formula, symmetry, case, theory, remark, result
reaction SiH2I2* → SiHI2* + H* on Si-terminated IrSi(011) (axes b < a < c) precovered with 4.4 PF3 per nm², -, lateral cell area: 1.57 nm², harmonic transition-state theory on r2SCAN+rVV10//rev-vdW-DF2, "the same calculation in rev-vdW-DF2 missed its lab check on clean surfaces' barriers; an adsorbed state may be short-lived; the barrier may be too low, as DFT didn't follow the whole path", base-10 logarithm of the per-site reverse rate constant in s⁻¹ at 300 °C and unit coverages -0.5
RuSi, No. 221, [221] tensile deformation with full transverse and shear relaxation, DFT-PBEsol, the same calculation in r2SCAN missed its lab check; in r2SCAN an instability sets in before the peak, "theoretical tensile strength, taken at the first true-stress peak 23.3 GPa"
reaction SiCl3OCH(CH3)2* → CH3CH(CH3)O* + SiCl3* on Si/Ti-terminated C54-TiSi2(131) (axes a < b < c), -, -, optB88-vdW//rev-vdW-DF2, "the same calculation in rev-vdW-DF2 missed its lab check; the path may rise further; a lower path, on which other bonds change too, may exist; only an estimate, as no saddle converged; further bonds break past the saddle", reaction barrier measured from the adsorbed reactant 0.90 eV; apparent activation energy relative to the gas-phase reactant -0.44 eV
near-interface N_O plus H in an a-HfO2/a-In2O3 stack, -, "a-In2O3 side of interface 1, d = 0.6 Å", DFT-r2SCAN, one site in one model; a metastable level in HSE06; the glass itself may hold the carrier; the passivant doesn't stay bonded at the defect; its depth differs with its charge; the same calculation in HSE06 missed its lab check, thermodynamic charge-state transition energy (+1/0) measured from the valence band top of amorphous In2O3 0.75 eV
intermediate of the gas-phase oxidative addition MoHCp(CO)2 + H2 → MoH3Cp(CO)2, -, "spin singlet, original and newly formed bonds coexisting", ωB97X-D3(BJ), -, "entropy difference ΔS vs. free reactants (298 K, 1 bar) -116.1 J/(mol K); sum of Hirshfeld atomic charges Σq over the fragment from reactant 1 -0.02 e"
fluorinated bixbyite Y2O3(111) (3.1 bridging F/nm²) after adsorption of 3.1 HF/nm², -, A = 1.94 nm² per surface cell, r2SCAN+rVV10, "a rebuilt layer, which a real surface needn't reach", number of cleaved back bonds in the supercell 2
H at an interstitial site near the interface between (11-20)-oriented 4H-SiC and its SiO2 overlayer, -, "4.3 Å into the amorphous SiO2 from interface 1, bonded to 1 O at charge +1, bonded to 1 Si at charge -1, Fermi level at the VBM of 4H-SiC, against H2 molecules", HISS, "one site in one model; its rebonding leaves an atom further out short of a bond; the H stays a proton, with its electrons on the stack's own atoms; not checked against measurements", E^f (q = 0) 1.73 eV
MoP, No. 187, yttrium-on-molybdenum substitution (Y_Mo), RPBE on r2SCAN geometries, not checked against measurements, dissolution energy of Y with elemental bulk Y and Mo as reference states 0.52 eV